DFT results

| compound | case | theory | remark | energy of the adsorbed products relative to the separated reactants [eV] |
|---|---|---|---|---|
| bare cubic TaN(100), distorted | reaction butanal → C4H7O* + H* (by C-H scission, on the surface's metal atoms), 1.54 nm² cell | rev-vdW-DF2//r²SCAN+rVV10 | not checked against measurements; a structure isn't fully relaxed; its electronic state is in doubt; the ideal slab's distortion is peculiar to this cell | -1.95 |
| (2×1)-O/W(110) with 1/2 ML of O at 3-fold sites | reaction Ru(EtCp)2 → C14H17Ru* + H* (by C-H scission, on the surface's metal atoms; Ru(EtCp)2 = bis(ethylcyclopentadienyl)ruthenium) at a full inhibitor layer of aniline (bound by aniline → C6H6N* + ½ H2; 3.5 per nm²), lateral cell area: 1.70 nm² | r²SCAN+rVV10 | not checked against measurements; the inhibitors move aside, over an unknown barrier | 1.62 |